Calculated properties

When double perovskite Gd2ZnTiO6 is calculated with r2SCAN meta-GGA, the stiffness coefficient c11 is 287 GPa, the stiffness coefficient c12 is 134 GPa, the stiffness coefficient c13 is 130 GPa, the stiffness coefficient c22 is 279 GPa, the stiffness coefficient c23 is 149 GPa and the stiffness coefficient c33 is 252 GPa. When HfZn2Al5 (space group #12) is calculated with r2SCAN meta-GGA (remark: elastically unstable), the stiffness coefficient c44 is -0.9 GPa, the stiffness coefficient c55 is 49.4 GPa, the stiffness coefficient c66 is 50.7 GPa, the stiffness coefficient c15 is -33.3 GPa, the stiffness coefficient c25 is -3.8 GPa and the stiffness coefficient c35 is -17.8 GPa. We ran r²SCAN+rVV10 on Ba2CaPd3Sb4 (space group #115) and found that its stiffness coefficient c11 is 93.3 GPa, its stiffness coefficient c12 is 55.3 GPa, its stiffness coefficient c13 is 52.6 GPa, its stiffness coefficient c33 is 91.5 GPa, its stiffness coefficient c44 is 25.9 GPa and its stiffness coefficient c66 is 26.4 GPa. We ran r2SCAN meta-GGA on MgCd2S3 (space group Cmc21) and found that its stiffness coefficient c44 is 16.1 GPa, its stiffness coefficient c55 is 16.0 GPa and its stiffness coefficient c66 is 17.5 GPa. When BiGaO3 (space group #148) is calculated with r²SCAN+rVV10, the stiffness coefficient c15 is 7.9 GPa. We ran r2SCAN meta-GGA on SnO(SeO3) (space group #46) and found that its stiffness coefficient c11 is 236 GPa, its stiffness coefficient c12 is 32.8 GPa, its stiffness coefficient c13 is 27.3 GPa, its stiffness coefficient c22 is 83.3 GPa, its stiffness coefficient c23 is 17.4 GPa and its stiffness coefficient c33 is 131 GPa. We ran r2SCAN meta-GGA on MgGa6Sn (space group #123) (remark: elastically unstable) and found that its stiffness coefficient c11 is 76.8 GPa, its stiffness coefficient c12 is 46.4 GPa, its stiffness coefficient c13 is 47.0 GPa, its stiffness coefficient c33 is 68.0 GPa, its stiffness coefficient c44 is -3.3 GPa and its stiffness coefficient c66 is 20.7 GPa. When K2Hg7 (space group #164) is calculated with r2SCAN meta-GGA, the stiffness coefficient c11 is 24.1 GPa, the stiffness coefficient c12 is 15.2 GPa, the stiffness coefficient c13 is 16.3 GPa, the stiffness coefficient c33 is 29.4 GPa, the stiffness coefficient c44 is 7.9 GPa and the stiffness coefficient c14 is 3.1 GPa. We ran r²SCAN+U+rVV10 on MnPdO4 (space group #12) and found that its stiffness coefficient c44 is 112 GPa, its stiffness coefficient c55 is 74.3 GPa, its stiffness coefficient c66 is 36.6 GPa, its stiffness coefficient c15 is -42.5 GPa, its stiffness coefficient c25 is -18.2 GPa and its stiffness coefficient c35 is -95.4 GPa. We ran r2SCAN meta-GGA on cubic LiRhO2 and found that its stiffness coefficient c11 is 175 GPa, its stiffness coefficient c12 is 112 GPa and its stiffness coefficient c44 is 70.4 GPa. When V5MnRu2 (space group #139) is calculated with r2SCAN meta-GGA, the stiffness coefficient c11 is 271 GPa, the stiffness coefficient c12 is 99.9 GPa, the stiffness coefficient c13 is 52.9 GPa, the stiffness coefficient c33 is 358 GPa, the stiffness coefficient c44 is 78.0 GPa and the stiffness coefficient c66 is 135 GPa. When LiTlBr4 (space group #82) is calculated with r²SCAN+rVV10, the stiffness coefficient c16 is 0.6 GPa. When CsH3Se2O8 (space group #14) is calculated with r2SCAN meta-GGA, the stiffness coefficient c46 is -0.7 GPa. When V2W3 (space group #2) is calculated with r2SCAN meta-GGA, the stiffness coefficient c24 is 15.6 GPa, the stiffness coefficient c25 is 11.3 GPa, the stiffness coefficient c26 is 18.2 GPa, the stiffness coefficient c34 is -22.6 GPa, the stiffness coefficient c35 is 15.9 GPa and the stiffness coefficient c36 is -10.6 GPa. When Mg2Co2Ga (space group #127) is calculated with r2SCAN meta-GGA, the stiffness coefficient c11 is 164 GPa, the stiffness coefficient c12 is 112 GPa, the stiffness coefficient c13 is 37.3 GPa, the stiffness coefficient c33 is 157 GPa, the stiffness coefficient c44 is 50.2 GPa and the stiffness coefficient c66 is 53.6 GPa. When Ba2GaAl3 (space group #25) is calculated with r2SCAN meta-GGA, the stiffness coefficient c44 is 24.0 GPa, the stiffness coefficient c55 is 32.5 GPa and the stiffness coefficient c66 is 24.2 GPa. We ran r²SCAN+U on graftonite ferrous phosphate (space group #14) and found that its stiffness coefficient c11 is 116 GPa, its stiffness coefficient c12 is 82.2 GPa, its stiffness coefficient c13 is 41.1 GPa, its stiffness coefficient c22 is 134 GPa, its stiffness coefficient c23 is 81.4 GPa and its stiffness coefficient c33 is 167 GPa. When NbWMo2 (space group #71) is calculated with r2SCAN meta-GGA, the stiffness coefficient c11 is 468 GPa, the stiffness coefficient c12 is 152 GPa, the stiffness coefficient c13 is 155 GPa, the stiffness coefficient c22 is 402 GPa, the stiffness coefficient c23 is 216 GPa and the stiffness coefficient c33 is 408 GPa. We ran r2SCAN meta-GGA on Y2IrZn (space group P21/m) and found that its stiffness coefficient c11 is 116 GPa, its stiffness coefficient c12 is 80.1 GPa, its stiffness coefficient c13 is 58.7 GPa, its stiffness coefficient c22 is 123 GPa, its stiffness coefficient c23 is 80.1 GPa and its stiffness coefficient c33 is 109 GPa. We ran r²SCAN+rVV10 on SrCaSb2As2 (space group Pm) and found that its stiffness coefficient c46 is 1.7 GPa. We ran r2SCAN meta-GGA on NiSi64 (space group R-3m) and found that its stiffness coefficient c11 is 197 GPa, its stiffness coefficient c12 is 53.7 GPa, its stiffness coefficient c13 is 43.1 GPa, its stiffness coefficient c33 is 203 GPa, its stiffness coefficient c44 is 60.4 GPa and its stiffness coefficient c14 is -12.4 GPa. We ran r2SCAN meta-GGA on Cu6NiGeS8 (space group #216) and found that its stiffness coefficient c11 is 109 GPa, its stiffness coefficient c12 is 75.1 GPa and its stiffness coefficient c44 is 37.3 GPa. We ran r2SCAN meta-GGA on Fe3Al2Ge3 (space group P-1) and found that its stiffness coefficient c11 is 228 GPa, its stiffness coefficient c12 is 57.1 GPa, its stiffness coefficient c13 is 33.5 GPa, its stiffness coefficient c22 is 225 GPa, its stiffness coefficient c23 is 49.2 GPa and its stiffness coefficient c33 is 220 GPa. We ran r2SCAN meta-GGA on Sr2PdGe2 (space group #12) and found that its stiffness coefficient c44 is 33.7 GPa, its stiffness coefficient c55 is 27.5 GPa, its stiffness coefficient c66 is 24.7 GPa, its stiffness coefficient c15 is -6.2 GPa, its stiffness coefficient c25 is -6.9 GPa and its stiffness coefficient c35 is -11.5 GPa.